Calculated properties

| Compound | Case | Method | Remark | Result |
|---|---|---|---|---|
| non-crystalline SiO2 with 4.1 surface OH groups per square nanometer | RuO4 adsorbed on a full inhibitor layer of (dimethylamino)dimethyl(octyl)silane (bound by SiMe2(nOct)(NMe2) + H* → SiC10H23* + C2H7N; 2.8 per nm²), less one molecule per cell,, simulation cell cross-section 1.45 nm² | r²SCAN+rVV10 | not checked against measurements; a better pose may have been missed; one patch of a glass that a learned potential made; the reference layer relaxed to a lower form; the slab has a lower form | adsorption energy of the intact molecule, negative when bound -0.45 eV |
| pristine Cu(111) | reaction Ru(PhEt)(Et-chd) → Ru(Et-chd)* + PhEt* (Ru(PhEt)(Et-chd) = (1-ethyl-1,4-cyclohexadiene)(ethylbenzene)ruthenium) at a full inhibitor layer of butanethiol (bound by BuSH → C4H9S* + ½ H2; 6.1 per nm²), less one molecule per cell,, simulation cell cross-section 1.48 nm² | rev-vdW-DF2//r²SCAN+rVV10 | not checked against measurements; a surface atom is drawn up, over an unknown barrier; from a constrained structure, not a true saddle; the inhibitors move aside, over an unknown barrier | saddle-point energy relative to the isolated reactants 2.77 eV; energy barrier with respect to the adsorbed state 3.37 eV; shift of the transition-state energy by the inhibitor, inhibited less uninhibited surface, each at its best site 2.80 eV |
| bare Ru(10-10) | bis(ethylcyclopentadienyl)ruthenium adsorbed on a full inhibitor layer of aniline (bound by aniline → C6H6N* + ½ H2; 3.3 per nm²), 0.92 nm² cell, gas at 10 Pa | transition-state theory on r²SCAN+rVV10 | not checked against measurements; crowded by its periodic images; r2SCAN+rVV10's magnetism here may be an artefact; with estimated vibrations | log10 θ_mol,eq (fractional, non-reactive) at 250 °C -5.1 |
| bare TiN(100) | MoCl5 adsorbed on a full inhibitor layer of benzoic acid (bound by PhCOOH → C7H5O2* + ½ H2; 5.6 per nm²), 1.78 nm² cell, gas at 10 Pa | transition-state theory on rev-vdW-DF2//r²SCAN+rVV10 | not checked against measurements; each molecule is taken to wait as the bound ion; the adsorbed precursor is ionized, so this holds only at about one per cell; with estimated vibrations | log10 θ_mol,eq (fractional, non-reactive) at 400 °C -1.5 |
| amorphous HfO2 with 6.7 OH per nm², carrying the product of Mo(cht)(CO)3 → Mo(cht)(CO)2* + CO | reaction Mo(cht)(CO)2* + H2 → MoH(cht)(CO)2* + H* (with that H on an atom that held the fragment, with further changes of bonds), 1.19 nm² cell, gas at 10 Pa | transition-state theory on HSE06-D3(BJ)//r²SCAN+rVV10 | not checked against measurements; one patch of a glass that a learned potential made; other bonds change too; the precursor's own reaction is doubtful; the product can fall back, so it assumes a further step that takes 1 s; the reference surface relaxed to a lower form; the saddle may be that of another motion; the surface rearranged as it relaxed; with estimated vibrations | log10 of the net rate per site in s⁻¹ at 150 °C, for this reaction in the absence of competing ones -16.9; log10 of the net rate per site in s⁻¹ at 250 °C, for this reaction in the absence of competing ones -15.7; log10 of the net rate per site in s⁻¹ at 350 °C, for this reaction in the absence of competing ones -14.9; log10 of the net rate per site in s⁻¹ at 450 °C, for this reaction in the absence of competing ones -14.3 |
| bare W(110) | tetrakis(dimethylamido)hafnium adsorbed on a full inhibitor layer of (dimethylamino)dimethyl(3,3,3-trifluoropropyl)silane (bound by SiMe2(C2H4CF3)(NMe2) → SiC6H13NF3* + CH3*; 1.3 per nm²), 1.48 nm² cell, gas at 10 Pa | transition-state theory on r²SCAN+rVV10 | not checked against measurements; the inhibitors move aside, over an unknown barrier; with estimated vibrations | log10 θ_mol,eq (fractional, non-reactive) at 250 °C -5.3 |
| amorphous Al2O3 with 7.2 OH per nm² | reaction MoCl5 → MoCl4* + Cl* at a full inhibitor layer of octylphosphonic acid (bound by OctPO3H2 → OctPO3H2*; 4.5 per nm²), less one molecule per cell,, 1.11 nm² cell | rev-vdW-DF2//r²SCAN+rVV10 | not checked against measurements; a product has no bond to the surface, and might desorb; a surface atom is drawn up, over an unknown barrier; one patch of a glass that a learned potential made; the reference layer relaxed to a lower form; the slab has a lower form | ΔE_rxn (separated reactants → adsorbed products) -0.88 eV |